Q: What does PBEsol give for hexagonal ordered Pd6ZrGe0.5Si1.5 (P-6) (remark: doubtful: it includes the strain energy of another functional's geometry)?
A: The formation energy per atom is -0.7 eV/atom.

Task: estimate the r2SCAN result for rhombohedral ordered Si0.5Ge0.25Sn0.25 (R3m) (remark: doubtful: it includes the strain energy of another functional's geometry).
Answer: formation energy per atom 0.1 eV/atom

Q: What does PBE+D3(BJ) give for tetragonal Sn3PbO4 (I4mm)?
A: The formation energy per atom is -1.3 eV/atom.

Task: estimate the PBE result for Ag3InBi2O6 (C2/m).
Answer: formation energy per atom -0.8 eV/atom

Q: What does WC give for tetragonal BaSrS3 (I41md) (remark: doubtful: it includes the strain energy of another functional's geometry)?
A: The formation energy per atom is -1.7 eV/atom.

Q: What does PET-OMat-S (machine-learned potential) give for Li3N (P6/mmm)?
A: The formation energy per atom is -0.4 eV/atom.
As measured, it has a formation enthalpy of -164 kJ/mol.

Task: estimate the PBEsol result for Sc5MnAl2C2 (I4/mmm).
Answer: formation energy per atom -0.5 eV/atom

Task: estimate the LDA result for rutile TiO2.
Answer: formation energy per atom -3.4 eV/atom
As measured, it has a formation enthalpy of -218 kcal/mol (rutile).

Task: estimate the r2SCAN result for η-AuSn4 (Ccce) (remark: doubtful: it includes the strain energy of another functional's geometry).
Answer: formation energy per atom 0.0 eV/atom
Experiment gives AuSn4 (η, Aea2) a formation enthalpy of -38.7 kJ/mol, or -0.0802 eV/atom (273 K).

Q: What does PET-MAD-S 1.6 (machine-learned potential) give for monoclinic ordered Na0.5Li0.5Si2N3 (Cm)?
A: The formation energy per atom is -1.3 eV/atom.

Task: estimate the PBEsol result for trigonal ZrTaAlC (P-3m1) (remark: doubtful: it includes the strain energy of another functional's geometry).
Answer: formation energy per atom -0.6 eV/atom

Task: estimate the MACE-MPA-0 (machine-learned potential) result for rhombohedral ordered Sn0.75Si0.25O2 (R-3).
Answer: formation energy per atom -1.9 eV/atom